Simulation summary

PBEsol gives TiMoCu (space group P4/nmm) an atomic volume of 14.2 Å³/atom. PBEsol predicts that Cu<sub>2</sub>AlInS<sub>4</sub> (space group C2) has an atomic volume of 19.4 Å³/atom. LDA predicts that the (010) face of VCo<sub>5</sub> (space group Cmmm) (10.5 Å thick layer) (remark: doubtful) has a D(E) averaged from about 0.2 eV below to about 0.2 eV above E<sub>F</sub> of 1.436 states/eV per atom, a spin polarization around the Fermi energy of -34.64 % and a largest on-site spin moment of 1.057 μB. LDA gives the (11-20) face of NiB<sub>4</sub> (space group R-3m) (10.1 Å thick layer) (remark: doubtful: it includes the strain energy of another functional's geometry) a γ<sub>surf</sub> of 2.62 J/m^2.